Simulation summary

## ScNaTe2 (space group I4/mcm, #140), on the lattice of NaAlTe2
PBE results
directionally averaged hole effective mass (harmonic mean): 0.537 m₀

## Sn2Ag3Ni3 (space group Pm, #6)
PBEsol results
mean Ni-site bond distance (CN = 12): 2.776 Å

## CdI2-type RhTe2, -1.2% biaxial strain in the (0001) plane
PET-MAD-S 1.6 (machine-learned potential) results
remark: without LO-TO splitting
maximum zone-center phonon frequency (no LO-TO splitting): 179 cm⁻¹

## MgO (space group P63/mmc, #194)
PBEsol results
lowest zone-centre optic mode frequency (negative when imaginary): -35.51 cm⁻¹
⟨ε_∞⟩: 2.668
polarization-averaged long-wavelength refractive index: 1.633
refractive index difference n_e − n_o: 0.043
experimental value: MgO (Fm-3m): electronic permittivity 3.01 (single crystal, two-oscillator Lorentz fit, IR reflectance dispersion analysis), refractive index 1.71 (at 2000 nm)

## B3Al2P3As2 (space group Imm2, #44)
PBEsol results
average volume per atom: 15.6 Å³/atom

## gamma-Nb4N3 (space group I4/mmm, #139), +3% biaxial strain in the (001) plane
PW91 results
density of states within about 0.2 eV of the Fermi energy: 0.431 states/eV per atom

## GdFe10Si2 (space group Immm)
PBE+U results
magnetic moment per atom: 1.02 Bohr magnetons per atom
experimental value: GdFe10Si2 (ThMn12 type, I4/mmm): saturation moment per atom 0.877 μB (4.2 K)

## Ti3SrBa2O9 (space group Pm, #6), +2.4% biaxial strain in the (001) plane, other dimensions held
r2SCAN+rVV10 results
remark: doubtful
directionally averaged hole effective mass (harmonic mean): 1.284 m₀

## HfZr2TiO8 (space group Cm), +0.75% biaxial strain in the (010) plane
r2SCAN results
average volume per atom: 13.6 Å³/atom

## SnPb4S5 (space group Immm, #71), +4.5% shear strain between [100] and [001]
LDA results
total energy per atom referenced to zero strain: 11.48 meV per atom
stress in shear: 3.319 GPa

## InAl2As3 (space group P3m1), -2% biaxial strain in the (0001) plane
MACE-MPA-0 (machine-learned potential) results
total energy per atom referenced to zero strain: 9.066 meV per atom
mean in-plane normal stress in the tension-positive convention: -2.974 GPa

## cubic perovskite PbRbBr3, at 2 GPa
PBE results
average volume per atom: 39.0 Å³/atom